Calculated properties

Task: estimate the r²SCAN result for L10 TiAl(111) with one adsorbed N atom per cell (lateral cell area of 111 Å²).
Answer: mean Al-N nearest-neighbour distance for bonds between added atoms and the substrate 1.93 angstrom and mean Ti-N nearest-neighbour distance for bonds between added atoms and the substrate 1.85 angstrom

Q: What does r²SCAN give for Al-terminated C2/m CuAl(001) under a thin melt-quenched TiN layer (layer of 44 atoms per nm², mean of 2 samples, cut with its top layer 0.22 Å above the next (Al) layer, termination variant 1, 146 Å² surface cell, cell with β = 125°) (remark: a learned potential made the layer; the bare face reconstructs in this cell)?
A: The mean Al-N nearest-neighbour distance for bonds between added atoms and the substrate is 1.98 angstrom, the mean Al-Ti nearest-neighbour distance for bonds between added atoms and the substrate is 2.88 angstrom and the mean Cu-Ti nearest-neighbour distance for bonds between added atoms and the substrate is 3.28 angstrom.

Q: What does r²SCAN give for fcc Al(100) surface with one N adatom per surface cell (lateral cell area of 128 Å²)?
A: The mean Al-N nearest-neighbour distance for bonds between added atoms and the substrate is 1.92 angstrom.

Q: What does r²SCAN give for Pmmn Cu3Al(100) with one adsorbed N atom per cell (92 Å² surface cell, with the a axis shorter than b)?
A: The mean Al-N nearest-neighbour distance for bonds between added atoms and the substrate is 1.81 angstrom and the mean Cu-N nearest-neighbour distance for bonds between added atoms and the substrate is 1.85 angstrom.

Task: estimate the r²SCAN result for Al-terminated θ-CuAl2(110) under a thin melt-quenched TaN layer (layer of 44 atoms per nm², mean of 2 samples, cut with its top layer 1.35 Å above the next (Al) layer, termination variant 1, 163 Å² surface cell) (remark: a learned potential made the layer).
Answer: mean Al-N nearest-neighbour distance for bonds between added atoms and the substrate 1.96 angstrom and mean Al-Ta nearest-neighbour distance for bonds between added atoms and the substrate 2.92 angstrom

Task: estimate the r²SCAN result for L10 TiAl(111) under a thin melt-quenched TiN layer (surface cell of 111 Å², layer of 43 atoms/nm², ensemble average over 2 samples) (remark: a learned potential made the layer).
Answer: mean Al-N nearest-neighbour distance for bonds between added atoms and the substrate 2.03 angstrom, mean Al-Ti nearest-neighbour distance for bonds between added atoms and the substrate 2.91 angstrom, mean Ti-N nearest-neighbour distance for bonds between added atoms and the substrate 2.10 angstrom and average adsorbate–substrate Ti–Ti bond length 3.02 angstrom

Task: estimate the r²SCAN result for Al-terminated CsCl-type NiAl(100) with 6.9 N atoms per nm², deposited at random and annealed (averaged over 2 configurations, surface cell area 131 Å²).
Answer: mean Al-N nearest-neighbour distance for bonds between added atoms and the substrate 1.98 angstrom and mean Ni-N nearest-neighbour distance for bonds between added atoms and the substrate 2.10 angstrom

Q: What does r²SCAN give for fcc Al(100) under a thin melt-quenched TiN layer (layer of 44 atoms per nm², mean of 2 samples, 128 Å² surface cell) (remark: a learned potential made the layer)?
A: The mean Al-N nearest-neighbour distance for bonds between added atoms and the substrate is 1.94 angstrom and the mean Al-Ti nearest-neighbour distance for bonds between added atoms and the substrate is 2.88 angstrom.